{"formula": "CsHgNiCl6", "sg": "#5", "xc": "r2SCAN+U+rVV10", "energy above the ground-state hull [meV atom⁻¹]": 130, "density [g/cm³]": 3.59, "energy of formation including the spin-orbit interaction [eV atom⁻¹]": -1.029}
{"formula": "LaMgMnSnO6", "sg": "#7", "xc": "r2SCAN+U", "bulk modulus K [GPa]": 145}
{"formula": "AlHf4S8", "sg": "F-43m", "xc": "r²SCAN", "ΔE_f [eV atom⁻¹]": -1.6}
{"formula": "TbNi9In2", "sg": "#127", "xc": "r²SCAN", "5p-projected electron count per In site in the occupied bands": 2.5, "centroid of the occupied In 5p PDOS (E_F = 0) [eV]": -3.98}
{"formula": "ordered In1.5Al0.5O3", "sg": "#148", "xc": "r²SCAN", "5s-projected electron count per In site in the occupied bands": 0.5, "occupied In 5s band centre relative to the VBM [eV]": -4.69, "5p-projected electron count per In site in the occupied bands": 0.7, "occupied In 5p band centre relative to the VBM [eV]": -2.95, "3p-projected electron count per Al site in the occupied bands": 0.7, "occupied Al 3p band centre relative to the VBM [eV]": -3.31}
{"formula": "Li4ScSbO6", "sg": "C2", "xc": "r²SCAN", "ΔE_f [eV atom⁻¹]": -2.4}
{"formula": "Sc3US6", "sg": "#11", "xc": "r²SCAN", "electron DOS effective mass [mₑ]": 5.2, "effective density of states for electrons at T = 300 K [per cm³]": 3e+20, "CB1–CB2 separation within the CBM spin channel [eV]": 0.02, "effective mass (holes) [mₑ]": 4.0, "density-of-states mass m_d* for holes [mₑ]": 4.3, "effective valence band density of states (300 K) [per cm³]": 2.2e+20}
{"formula": "GaVF6", "sg": "R-3", "xc": "r2SCAN+U shifted to the HSE06 gap", "long-wavelength index of refraction": 1.50, "high-frequency dielectric constant": 2.26, "real part of the complex refractive index at 589 nm": 1.52, "static electronic birefringence": 0.000, "birefringence Δn at 589 nm": 0.000, "Abbe number (ν_d)": 69}
{"formula": "C18H15AgN4O4", "sg": "P-1", "xc": "r2SCAN+rVV10", "average QTAIM charge of Ag [e]": 0.62, "average QTAIM charge of C [e]": 0.43, "average QTAIM charge of O [e]": -1.26, "average QTAIM charge of N [e]": -1.32, "average QTAIM charge of H [e]": 0.13}
{"formula": "VW4Mo2", "sg": "#2", "xc": "r²SCAN", "average QTAIM charge of V [e]": 0.78, "average QTAIM charge of W [e]": -0.20, "average QTAIM charge of Mo [e]": 0.01}
{"formula": "CuZn11Mo12O48", "sg": "#1", "xc": "r²SCAN", "ΔE_f [eV atom⁻¹]": -2.0}
{"formula": "Pt8Zn2Si", "sg": "#12", "xc": "r²SCAN", "free-carrier plasma frequency [eV]": 4.21, "RMS Fermi velocity [×10⁵ m/s]": 4.36, "figure of merit ρ_0λ [×10⁻¹⁶ Ω m²]": 13.1, "ħω_p,min [eV]": 3.53, "ħω_p (max) [eV]": 4.57, "electrical resistivity times electron mean free path (ρ·λ) for transport along the best axis [×10⁻¹⁶ Ω m²]": 11.1}
{"formula": "C6H12MnO14P2", "sg": "P-1", "xc": "r2SCAN+U+rVV10", "calculated direct gap E_g^dir [eV]": 2.69}
{"formula": "Mn2HfGe4O12", "sg": "#125", "xc": "r2SCAN+U", "energy above the ground-state hull [meV atom⁻¹]": 0.0, "density [g/cm³]": 5.64, "energy of formation including the spin-orbit interaction [eV atom⁻¹]": -2.285}
{"formula": "TaNb14Ge", "sg": "#123", "xc": "r²SCAN", "imaginary part of the interband dielectric function at 3 eV": 19, "imaginary part of the interband dielectric function at 5 eV": 17}
{"formula": "CsTi2(PO3F)2(PO4)F2", "sg": "P2/c", "xc": "r²SCAN", "density [g/cm³]": 2.92}
{"formula": "CsZn2In2F7", "sg": "#155", "xc": "HSE", "calculated bandgap energy [eV]": 2.2}
{"formula": "CeMgPd", "sg": "#189", "xc": "r²SCAN", "Fermi-level density of states [per eV per atom]": 0.94}
{"formula": "LaMnNi3Al", "sg": "#187", "xc": "r²SCAN", "Fermi-level density of states [per eV per atom]": 0.55}
{"formula": "CaPd2In2", "sg": "#129", "xc": "r²SCAN", "unscreened Drude plasma energy [eV]": 5.23, "lowest bare plasma energy over all polarisations [eV]": 4.02, "lowest plasmon energy [eV]": 10.07, "plasmonic quality factor −ε_1/ε_2 at 633 nm": 1.2, "opaque-surface solar absorptance α_sol [%]": 27, "luminous transmittance of a 10 nm thick film [%]": 43}
{"formula": "ordered Ba0.5Sr1.5Ge", "sg": "#26", "xc": "r²SCAN", "EFG V_zz (Ba) [×10²¹ V/m²]": 5.95, "EFG asymmetry (Ba)": 0.37, "Ba NQCC (absolute value) [MHz]": 33.9, "highest Ba NQR frequency [MHz]": 17.3}
{"formula": "C19H11Cl2F3N4O", "sg": "Cc", "xc": "r2SCAN+rVV10", "volume per atom [A^3/atom]": 11}
{"formula": "Rb3Mn2H9", "sg": "#167", "xc": "r²SCAN", "average QTAIM charge of Rb [e]": 0.82, "average QTAIM charge of Mn [e]": 1.14, "average QTAIM charge of H [e]": -0.53}
{"formula": "Ta7Nb9", "sg": "Pm-3m", "xc": "r²SCAN", "average QTAIM charge of Ta [e]": -0.12, "average QTAIM charge of Nb [e]": 0.09}
{"formula": "Mn2RuSe4", "sg": "#12", "case": "99Ru Mössbauer spectrum", "xc": "r²SCAN", "Ru Mössbauer shift δ (w.r.t. Ru metal) [mm/s]": -0.64, "eQV_zz(Ru) [mm/s]": -0.27, "EFG V_zz (Ru) [×10²¹ V/m²]": -3.48, "EFG asymmetry (Ru)": 0.14}
{"formula": "Na2Cu2PuSe4", "sg": "#12", "xc": "r²SCAN", "volume per atom [A^3/atom]": 22}
{"formula": "AgNiCoF6", "sg": "C2/c", "xc": "r2SCAN+U", "m_e* at 28° from the (100) plane normal [mₑ]": 5.9, "effective mass of electrons in the [10−1] direction [mₑ]": 22}
{"formula": "L10 VPt", "xc": "r²SCAN", "imaginary part of the interband dielectric function at 3 eV": 23, "imaginary part of the interband dielectric function at 5 eV": 9.2}
{"formula": "BaPbOsO6", "sg": "#149", "xc": "r2SCAN shifted to the HSE06 gap + spin-orbit coupling", "E_onset (direct absorption, α = 10/μm) [eV]": 1.18, "ideal solar cell efficiency η (thickness L = 0.5 μm, direct absorption) [%]": 28.1}
{"formula": "Cu2CoTi3S8", "sg": "#166", "xc": "r²SCAN", "m(Cu) [μ_B]": -0.04, "m(Co) [μ_B]": 0.71, "m(Ti) [μ_B]": 0.14}
{"formula": "LaMg6Ag2", "sg": "P4/mmm", "xc": "r²SCAN", "bulk modulus K [GPa]": 48}
{"formula": "Zr5Mn4In", "sg": "P4/mmm", "xc": "r²SCAN", "magnetization M [Bohr magnetons per atom]": 0.0}